First-principles data

hybrid DFT (HSE06) gives Zr adsorbed on free-standing single-layer 2H-MoSe2 (remark: the same atoms are lower as another defect; such sites, shapes and spins missed their lab check) a net spin magnetic moment (q = -1) of 5 μB, a separation between the Zr atom and its closest neighbour, Se, for q = -1 of 2.53 Å, a Zr height above the top atomic layer in charge state -1 of 1.61 Å and a Bader charge on Zr (q = -1) of 1.06 e. r2SCAN on HSE06 geometries predicts that the F_O–Va_La pair in hexagonal La2O3 (charge -3, spin 1/2, on the O site with 4 La at a mean 2.39 Å, about Cs symmetry, nucleus: La with 7 O at 2.32 to 2.72 Å, 6.75 Å from the atom with the most spin) (remark: hardly checked against measurements for such a metal; the orbital term is left out, and may be large; the isotropic part lacks core polarization) has an isotropic HFCC for lanthanum-139 of 15.8 MHz and a ¹³⁹La dipolar hyperfine term A_dip (A∥ = A_iso + 2A_dip) of -0.36 MHz. r2SCAN + harmonic transition-state theory gives migration of the phosphorus interstitial in tetragonal MoSi2 in I4/mmm, tetragonal (on the way P takes a site of Si and pushes that atom out, in the fastest direction, along [001], under 1 bar of P2, as if the solution stayed dilute and no compound formed) (remark: not checked against measurements) a base-10 logarithm of the permeability in atoms per meter per second at 100 °C of -63.7, a base-10 logarithm of the permeability in atoms per meter per second at 400 °C of -27.2 and a base-10 logarithm of the permeability in atoms per meter per second at 800 °C of -10.1. PBE0-D3(BJ) on r2SCAN+rVV10 geometries gives the reaction Si-C + H2 → Si-H + H-C of one molecule with one Si-C bond in Si46N32C26H28 model of a-SiCN:H at 21 at% H (at one 1.91 Å bond picked as typical, with the attacked Si bonded to 2 N and 2 C, and the leaving C to 1 H and 3 Si at angles of 97°, 112° and 127° to the bond) (remark: the glass is a bond-switching model; this glass's gap and easiest reactions may be those of defects) a computed E_LUMO − E_HOMO at Γ for the starting cell without the molecule of 4.65 eV, a computed zone-centre energy gap of the cell before the neighbouring molecule reacts of 4.64 eV, a computed Γ-point band gap of the cell at the transition state of 4.46 eV and a computed zone-center band gap of the reacted supercell of 4.48 eV. r2SCAN+rVV10 gives an adsorbed Na monomer on Si(100)-(2×1) with one H at each end of every surface dimer (remark: may depend on the cell and k-mesh) a nearest-neighbor H distance at the saddle point of the minimum-barrier hop of 2.31 Å, an adatom height at the transition state of the easiest hop, relative to the clean surface's outermost atom of -0.87 Å, a Bader charge at the transition state for the most favourable hop of 0.88 e and a size of the adatom's Hirshfeld spin moment at the activated state of the easiest hop of 0.00 μB. PBEsol ΔSCF on r2SCAN+rVV10 geometries predicts that a Cl atom (bonded to Ga of the surface) of reacted AlCl3 (split into AlCl2 (on Ga and N) and Cl (on Ga)) on bare (10-10) face of GaN (coverage 1.01 per nm²) (remark: not checked against measurements; other products may be lower) has a Cl 2p3/2 binding energy shift relative to Cl bonded to Al in gas-phase AlCl3 of -3.31 eV. DFT (r2SCAN) predicts that W_i in tetragonal N3Ta4 in I4/mmm, tetragonal (vacancy-ordered rock-salt structure) (remark: not checked against measurements; the ideal crystal is unstable in this method) has a heat of solution of W from bulk tungsten of 9.23 eV. r2SCAN+rVV10 predicts that the band of the symmetric Al-N stretch of N bonded to two Al and two C (mixed with the motion of the slab's own bonds; one mode per cell) at the reacting site after the step SiMe3* → SiMe2* + Me* (earlier: SiMe3(NMe2) dissociates at its bond to NMe2) on adsorbate-free Al(111) (1.1 nm² cell) (remark: such values missed their lab check in r2SCAN+rVV10; the product may have lower forms) has a harmonic vibrational frequency of 349 cm⁻¹ and a harmonic frequency with H replaced by D of 317 cm⁻¹. rev-vdW-DF2 with spin-orbit coupling gives 1L-SnS2 on polar 1L-Al2Se3 (α-In2Se3 type) (1×1 on 1×1 cells, the polar layer strained to fit, the polar layer's dipole towards SnS2, which lies on its fourfold side) (remark: not checked against measurements; rough, as the gap is nearly or fully closed) a valence band offset (SnS2 VBM minus polar-layer VBM) of -1.560 eV, an E_VBM(SnS2) − E_vac(below the polar layer) of -7.867 eV, a CB offset of SnS2 measured from the polar layer's CB edge of -1.569 eV and an E_CBM(SnS2) − E_vac(below the polar layer) of -6.385 eV. r2SCAN+rVV10 on rescaled rev-vdW-DF2 geometries predicts that nitrogen in-diffusion at the ferromagnetic nickel(111) surface (the most weakly bound atom of an adsorbed layer of 4.2 N atoms/nm² (2 per cell), with the others left on the surface, from its most stable site up to 2.15 Å deep to that 2.15 to 4.3 Å deep) (remark: not checked against measurements; not the effective barrier, as the route passes a lower minimum that would trap the atom) has an energy of the saddle point relative to the starting site, without zero-point energy of 2.03 eV. DFT-PBEsol gives the band of the bend of SiH bonded to two Cl and N (mixed with the bend of NH bonded to two Si; the higher in wavenumber of 2 such; one mode per cell) at the reacting site after the step N-H* + SiHCl3 → N-SiHCl2* + HCl on β-Si3N4(0001) covered with NH2 (6.0 nm⁻²) and NH (6.0 nm⁻²) (1.5 nm² cell) (remark: such values missed their lab check in r2SCAN+rVV10; the product may have lower forms) a harmonic vibrational frequency of 804 cm⁻¹. DFT (r2SCAN) gives an In atom (with a share of the trapped electrons; neighbours O at 2.06, 2.15, 2.33 and 2.64 Å; nearest metal Zn at 2.53 Å; 3.44 Å from the defect) at interstitial H (charge -1; as a hydroxyl; nearest metals Zn at 2.3 Å, Zn at 2.4 Å, Ga at 2.6 Å, Zn at 2.8 Å and Ga at 3.1 Å) in amorphous mixed oxide of indium, gallium and zinc in the atomic proportions 1:2:1 (remark: a learned potential made the glass; metals trap two of the electrons, and in HSE06 such forms are almost never as stable as charge +1) an additional s electron count in the atom's sphere compared with its defect-free value of 0.21. r2SCAN on r2SCAN+rVV10 geometries gives a self-standing CeO2(111) film of 6 cationic layers derived from the bulk Fm-3m fluorite structure (1×2 cell, bare, doped with 1 Zr for Ce per 102 Å² cell, dopants in the second cation layer) (remark: not checked against measurements) a solution energy (taking up monoclinic ZrO2 and giving off fluorite CeO2) of 0.560 eV per Zr and a change in the vacuum level difference across the slab relative to the undoped slab (surface closer to the dopants minus surface farther away) of 0.00 eV. HSE06 on r2SCAN geometries predicts that an O atom (bonded to 2 Ga and 1 Zn; 3.29 Å from the defect) at interstitial H (charge -1; as H on metal; nearest metals Zn at 1.7 Å, Zn at 1.7 Å, Ga at 2.6 Å, Ga at 3.0 Å and Zn at 3.6 Å) in amorphous mixed oxide of indium, gallium and zinc in the atomic proportions 1:3:2 (remark: such values missed their lab check; a learned potential made the glass; usually not the lowest form at this charge) has a ¹⁷O quadrupolar coupling constant C_Q of 4.29 MHz. hybrid DFT (HSE06) gives Ag_Ga in monoclinic Ga2O3 (charge +1, spin 1/2, on the Ga site with 6 O at a mean 2.00 Å, about C1 symmetry, nucleus: Ag with 6 O at 1.98 to 2.22 Å, part of the defect, 2.15 Å from the atom with the most spin) a spin-up minus spin-down electron count in the atom's Voronoi cell of 0.304 electrons, a s contribution to the site's PAW-sphere spin magnetisation of -0.005 electrons, a p-orbital spin population in the atom's PAW sphere of -0.006 electrons and a Nd↑ − Nd↓ in the atom's PAW sphere of 0.325 electrons. RPBE+D4 predicts that interfacial W replacing Sc in the CSL-matched interface of Al3Sc(111) with a two-layer graphene stack (one solute atom per 0.87 nm², matched at 3:16 surface cells, rotated by 30°, graphene strained by 1.8% and 1.8%) (remark: not checked against measurements; an idealized interface, with no sites tried inside the graphene) has a segregation energy at the most stable site, relative to a substitutional site in bulk Al3Sc (negative = favorable segregation) of -0.85 eV. ωB97M-V/C-PCM//B3LYP-D4 gives the aqueous oxidation of the Si-Si bond of SiF3-SiH3 (a cluster model of silicon) by H2O2 with F⁻ (3 further explicit waters, etchant at 1 mol/L, its parts already together, multistep oxidation) (remark: this method missed its lab check; the change with temperature is unreliable) a log10 of the pseudo-first-order Eyring rate constant per bond in s⁻¹ at 80 °C and 1 mol/L preassociated etchant of 2.5. binary-encounter-Bethe (BEB) theory on G0W0 levels//ωB97X-D3(BJ) gives gaseous CrO2Me2 (name: dimethyldioxochromium) (remark: not checked against measurements) a Maxwellian electron-impact ionization rate coefficient at Te = 2 eV of 1.7e-16 m³/s, a Maxwellian electron-impact ionization rate coefficient at Te = 3 eV of 1.7e-15 m³/s, a Maxwellian electron-impact ionization rate coefficient at Te = 5 eV of 1.3e-14 m³/s and a Maxwellian electron-impact ionization rate coefficient at Te = 10 eV of 7.7e-14 m³/s. CCSD(T)//ωB97X-D3(BJ) predicts that the exchange reaction SnHCl3(g) + BH3(g) → SnH2Cl2(g) + BH2Cl(g) (remark: not checked against measurements) has a ΔHr(T = 298 K) of -17.8 kJ mol⁻¹. r2SCAN+rVV10 gives layered hexagonal (held flat) ZnO with Sc on 12.5% of the cation sites and compensating vacancies on 6.25% of the cation sites (stress-free, one quasi-random Zn39Sc6O48 cell) a Zn effective coordination number of 4.2, an average length of bonds to Zn of 2.013 Å, a Sc effective coordination number of 4.6, an average length of bonds to Sc of 2.023 Å, an O effective coordination number of 4.1 and an average length of bonds to O of 2.016 Å. LAK on r2SCAN geometries predicts that Si3Ge (P-4m2) doped with tellurium to 2.5×10²⁰ cm⁻³ (0.694% of the silicon sites) (ordered alloy, periodic array of neutral dopants, site beside 2 Si and 2 Ge, at the undoped r2SCAN lattice, site symmetry mm2, no spin-orbit coupling) (remark: not checked against measurements; another form is close in energy, and other methods may prefer it; its carriers are neither clearly free nor bound) has a conduction band velocity normalized to the undoped band's at the level one electron per dopant would reach (corrected for the dopant array's band folding) of 0.94, a Bloch spectral weight of the unfolded CB where EF would lie if each dopant donated one electron of 74 %, a Te-derived fraction of the conduction band (CB) at the nominal Fermi level for one electron per impurity of 5.9 % and a host CB weight on the substitution site before doping (at EF for one electron per dopant) of 0.5 %. r2SCAN+rVV10 predicts that Y/Cl co-doped ZrO2 (antipolar o-phase, Pbca, 6.25% Y on cation sites, 3.12% Cl on anion sites) (stress-free, one quasi-random Zr30Y2O62Cl2 cell) (remark: not checked against measurements) has an energy relative to the polar orthorhombic Pca2_1 phase of -16.4 meV per formula unit. DFT (r2SCAN) gives hexagonal CdS in P63mc, hexagonal (wurtzite structure, in tension along [0001], other stresses relaxed) (remark: this method missed its lab check) a tensile σ_ideal (first true-stress peak) of 10.7 GPa and an ideal strength normalized by Young's modulus of 0.167. r2SCAN with HSE06 band edges predicts that Nb on Ga's site in CuAu-ordered GaAlAs2 in P-4m2 (an ordered alloy) (remark: a charge may not be stable) has a maximum stable charge state, q_max of 2 e. G0W0@ωB97X-D3(BJ)//ωB97X-D3(BJ) gives gaseous TaFCl (name: chlorofluorotantalum) (remark: not checked against measurements; a ground state's spin is unsure) a binding energy of occupied level 1 counted down from the HOMO, degenerate levels counted once of 8.2 eV, a binding energy of occupied level 2 counted down from the HOMO, degenerate levels counted once of 9.0 eV, a binding energy of occupied level 3 counted down from the HOMO, degenerate levels counted once of 12.3 eV, a binding energy of occupied level 4 counted down from the HOMO, degenerate levels counted once of 13.1 eV, a binding energy of occupied level 5 counted down from the HOMO, degenerate levels counted once of 15.3 eV and a binding energy of occupied level 6 counted down from the HOMO, degenerate levels counted once of 16.3 eV. rev-vdW-DF2 gives the bond scission of adsorbed Al(CH2CHCH2)(C2H5)2 that gives Al(CH2CHCH2)(C2H5)* and C2H5* on the Al-terminated (100) surface of NiAl (remark: this method missed its lab check) an Ea from the adsorbed reactant of 0.53 eV and a transition-state energy relative to the gas-phase reactant of -2.25 eV. HSE06 on r2SCAN geometries predicts that an O atom (bonded to 2 In and 1 Ga; 2.57 Å from the defect) at interstitial H (charge -1; as H on metal; nearest metals Zn at 1.7 Å, In at 2.0 Å, Ga at 3.0 Å, In at 3.3 Å and Zn at 3.4 Å) in amorphous In-Ga-Zn oxide (In:Ga:Zn = 3:2:1) (remark: such values missed their lab check; a learned potential made the glass; usually not the lowest form at this charge; includes a lasting rearrangement of the glass) has a ¹⁷O quadrupolar coupling constant C_Q of 5.66 MHz. rev-vdW-DF2 gives the saddle-point geometry for B migrating into the stepped Ir(211) surface (1.4 B atoms/nm², between its most stable site on the surface and that up to 2.15 Å deep) (remark: the saddle leads to a state with a displaced host atom) a B vibrational frequency (lower of two transverse modes, frozen lattice) of 366 cm⁻¹ and an upper transverse-mode frequency of boron in the rigid-lattice approximation of 760 cm⁻¹. PBE0-D3(BJ)/SMD//B3LYP-D4 gives H2PO4⁻-induced Si–N scission of Si(OSiH3)(NH2)2-NHSiH3 (SiON cluster model) in water (3 further explicit waters, etchant at 1 mol/L, associative path) (remark: this method missed its lab check) a complexation free energy at 25 °C (reactant complex minus separated reactants) of 5.8 kJ mol⁻¹, a Gibbs free energy change at 25 °C from the separated reactants to transition state 1 (Si-O bond-forming step) of 28.3 kJ mol⁻¹, a G_rel of the 1st intermediate (adduct, T = 25 °C, referenced to separated reactants) of -25.7 kJ mol⁻¹, a TS2 free energy referenced to the free reactants (H-transfer step, T = 25 °C) of -3.8 kJ mol⁻¹, a ΔG(IM2) relative to isolated reactants (adduct, T = 25 °C) of -12.0 kJ mol⁻¹ and a Gibbs free energy of TS3 (Si-N bond cleavage) relative to the separated reactants at 25 °C of 8.9 kJ mol⁻¹. DFT (r2SCAN) predicts that an O atom (bonded to 4 In; 3.85 Å from the defect) at an O vacancy (charge 0; the missing O was bonded to 2 In and 2 Zn; nearest metals In at 1.6 Å, Zn at 1.9 Å, In at 2.2 Å, Zn at 2.7 Å and In at 3.8 Å) in amorphous indium zinc oxide with an atomic In:Zn ratio of 5:1 (remark: such values missed their lab check; a learned potential made the glass; it may ionize in a larger cell) has a ¹⁷O quadrupolar coupling constant C_Q of 2.23 MHz and a quadrupolar asymmetry parameter ηQ of 0.41. PBEsol on rescaled r2SCAN geometries predicts that a free-standing 0.61 nm thick (11-20) film of Cu2Al3 in P-3m1 (3 atomic layers) (remark: not checked against measurements) has an energy per atom relative to the bulk crystal at 0 K of 0.339 eV/atom and an excess energy normalized by the nominal surface area at 0 K of 1.15 J m⁻². DFT (r2SCAN) gives gallium volume diffusion in crystalline fcc copper (remark: this method missed its lab check) an energy of Ga in the substitutional position above its ground-state configuration there of 0.00 eV and an E(Ga_Cu + V_Cu pair) − E(most stable Ga state there) of 1.04 eV.